Simulation summary

crystal & space group & case & theory & remark & result & experiment \\
\hline
YNbO4 & P2/c & (001) surface plane, thickness t = 10.5 Å & PBE & - & E_vac − E_CBM 3.67 eV & - \\
MnFeNi & P3m1 & (11-20) surface, 3.7 Å film & PBEsol & doubtful & work function 4.55 eV & - \\
PbSnTe2 & P4/mmm & Se substituting for Te (next to 2 Pb and 4 Sn), 1 in 16 & PBEsol & - & a 4.493 Å; unit-cell parameter c 6.351 Å; average of the 6 shortest interatomic distances from the doping site 3.091 Å; relative variation of the volume per atom -0.859 % & - \\
HfGeSi2O8 & C222 & - & r2SCAN & - & cell volume per atom 10.4 A^3/atom & - \\
δ′-Ti2N & - & C on the N site, site fraction 1/10 & PBE & doubtful: the differences between the cells may be largely numerical noise or rounding & DOS within ~0.4 eV of EF 0.504 states/eV per atom & - \\
PdAgCu2 & P4/mmm & neutral Cu vacancy, 32-site supercell, all Δμ = 0 relative to the elemental phases & PET-OMat-S (machine-learned potential) & - & energy of formation 0.85 eV & - \\
Sc2O3 & R-3c & Y on the Sc site, site fraction 1/16 & PBEsol & - & calculated widest gap in the density of states around EF 4.181 eV; calculated energy gap between occupied and unoccupied states 4.181 eV & undoped Sc2O3 (Ia-3): band gap 5.7 eV \\
LiNbO3-type LiTaO3 & - & - & PBEsol & - & static dielectric constant κ 40.4 & static permittivity 43 (298 K) \\
Al3PSb2 & Imm2 & (100) surface plane, thickness t = 4.2 Å & HSE06@PBE & - & VBM depth below vacuum 5.75 eV & - \\
TaS2 & R-3m & - & LDA & - & DOS within ~0.2 eV of EF 0.483 states/eV per atom & - \\
FeSbO4 & - & (110) film, ≈7-Å-thick layer with the outermost O substituted by Se, indices in the ordered crystal's lattice basis & HSE06 & doubtful & net magnetic moment μ 0.61 μ_B/atom & - \\
Pb2Ge2SSeTe2 & Pmm2 & - & r2SCAN & doubtful: it includes the strain energy of another functional's geometry & formation energy per atom -0.28 eV atom⁻¹ & - \\